HSE06-D3(BJ)//r2SCAN+rVV10 run on clean Si(100)-p(2×2) with buckled dimers, etch step SF6(g) → 3 F (each on 1 Si) + SF3 (on 1 Si) (SF6 breaking its S-F bond), 1.18 nm² slab cell (remark: not checked against measurements) finished: ΔE_ads before reaction (negative if bound) = -0.27 eV, reaction energy referenced to the separated reactants = -8.13 eV
HSE06-D3(BJ)//r2SCAN+rVV10 run on α-cristobalite SiO2(101) terminated by 4.9 non-geminal single silanol groups per nm², reaction O-Zr(NMe2)3* + NH3 → O-Zr(NH2)(NMe2)2* + HNMe2 (co-reactant's ligand exchange; following O-H* + Zr(NMe2)4 → O-Zr(NMe2)3* + HNMe2; the grafted Zr is bonded to one O and one OH of the surface), in-plane supercell area 1.63 nm² (remark: not checked against measurements) finished: adsorption energy of the reactant before it reacts (negative values mean binding) = -0.64 eV, reaction energy from separated reactants to separated products, best site found = -0.04 eV